Simulation summary

TlPt3O4 (No. 225) / r2SCAN / single-crystal elastic constant C11: 229 GPa / single-crystal elastic constant C12: 155 GPa / single-crystal elastic constant C44: 56.4 GPa
Na2CrPuS4 (P2/m) / r2SCAN / DOS at the Fermi level: 0.053 per eV per atom
Ba2HgB2S6 (No. 12) / HSE06 / theoretical bandgap energy: 1.18 eV
NiCO4 (No. 4) / r²SCAN+U / single-crystal elastic constant C46: -1.3 GPa